First-principles data

Cs₇AuC₅₈ (P2/m), wavelength: 633, thickness: 10
functional: DFT (PBEsol)
ΔR between polarizations at 633 nm: 24 points
CIELAB a* − b*: 19

PbMo₂O₆ (Fm3̄m), wavelength: 633, thickness: 10
functional: DFT (PBEsol)
ΔR between polarizations at 633 nm: 0 points
CIELAB a* − b*: 32

BaMgTa₂O₆ (Fm3̄m), wavelength: 633, thickness: 200
functional: DFT (PBEsol)
ΔR between polarizations at 633 nm: 0 points

In₇Ta₄F₂₄ (P1̄), wavelength: 633, thickness: 10
functional: r²SCAN+rVV10
ΔR between polarizations at 633 nm: 54 points

KCu₆Se₆ (Fmmm), wavelength: 633, thickness: 10
functional: DFT (r2SCAN)
ΔR between polarizations at 633 nm: 14 points

Ru2GaAl2 (I4/mmm), wavelength: 633, thickness: 10
functional: DFT (r2SCAN)
ΔR between polarizations at 633 nm: 22 points

CaHf₃S₆ (C2/m), wavelength: 633, thickness: 10
functional: DFT (PBEsol)
ΔR between polarizations at 633 nm: 9 points
volume-normalized absorption cross-section of a small spherical particle in water, averaged over λ = 400–700 nm: 10.1 μm² per μm³
volume-normalized absorption cross-section of a small spherical particle in water, averaged over λ = 700–1350 nm: 16.7 μm² per μm³
imaginary part of the interband dielectric function averaged over 800–2500 nm: 0.1

BaSb3Te4 (Pm-3m), wavelength: 633, thickness: 10
functional: DFT (PBEsol)
ΔR between polarizations at 633 nm: 0 points